First-principles data

Nb3Se2 (space group I4/mmm, #139) | optB86b-vdW | total magnetic moment per atom: 0.0 Bohr magnetons per atom
K2Ti4O9 (space group C2/m) | r2SCAN+rVV10 | total magnetic moment per atom: 0.0 Bohr magnetons per atom
Ca5ZnO6 (space group C2/m, #12) | DFT-r2SCAN | total magnetic moment per atom: 0.0 Bohr magnetons per atom
MgGa2Te4 (space group Pc, #7) | DFT-r2SCAN | total magnetic moment per atom: 0.0 Bohr magnetons per atom
PtW8O23 (space group P1) | DFT-HSE06 | total magnetic moment per atom: 0.0 Bohr magnetons per atom
CaY7Si8Te24 (space group R3) | DFT-r2SCAN | total magnetic moment per atom: 0.0 Bohr magnetons per atom
Sb2O5 (space group P2_1, #4) | DFT-HSE06 | total magnetic moment per atom: 0.0 Bohr magnetons per atom
Cs2ZrSnTe4 (space group Pbcm, #57) | r2SCAN+rVV10 | total magnetic moment per atom: 0.0 Bohr magnetons per atom
AlHfTaN4 (space group P2_1/c, #14) | DFT-r2SCAN | total magnetic moment per atom: 0.0 Bohr magnetons per atom
MnNi6Ir (space group Fm-3m) | DFT-r2SCAN | total magnetic moment per atom: 1.1 Bohr magnetons per atom
NH4RbCd2F6 (space group Pmn21) | r2SCAN+rVV10 | total magnetic moment per atom: 0.0 Bohr magnetons per atom
L21 Cu2TiIn | DFT-r2SCAN | total magnetic moment per atom: 0.0 Bohr magnetons per atom
Y5HfAl3Si6 (space group Imm2, #44) | DFT-r2SCAN | total magnetic moment per atom: 0.0 Bohr magnetons per atom
K4MgAl2SiO8 (space group P-4) | DFT-r2SCAN | total magnetic moment per atom: 0.0 Bohr magnetons per atom
Pb15GdGeS15 (space group I4mm) | DFT-r2SCAN (remark: the magnetic order is undecided) | total magnetic moment per atom: 0.2 Bohr magnetons per atom
MoOF4 (space group P21/c) | r2SCAN+rVV10 | total magnetic moment per atom: 0.0 Bohr magnetons per atom
Ni17AgSn4Se4 (space group P4mm, #99) | DFT-r2SCAN (remark: the magnetic order is undecided) | total magnetic moment per atom: 0.0 Bohr magnetons per atom
CrB-type TaB | DFT-r2SCAN | total magnetic moment per atom: 0.0 Bohr magnetons per atom
Mn4AlB5 (space group Cmcm, #63) | DFT-r2SCAN | total magnetic moment per atom: 0.9 Bohr magnetons per atom
CaCu3Al2 (space group Pnma, #62) | DFT-r2SCAN | total magnetic moment per atom: 0.0 Bohr magnetons per atom
Sr4Ta6O19 (space group I23, #197) | r2SCAN+rVV10 | total magnetic moment per atom: 0.0 Bohr magnetons per atom
Li2CuSiS4 (space group Pmn2_1, #31) | DFT-r2SCAN | total magnetic moment per atom: 0.0 Bohr magnetons per atom
CsAlTaSi2N5 (space group P3, #143) | r2SCAN+rVV10 | total magnetic moment per atom: 0.0 Bohr magnetons per atom
FeAsO4 (space group P-1) | r2SCAN+U | total magnetic moment per atom: 0.0 Bohr magnetons per atom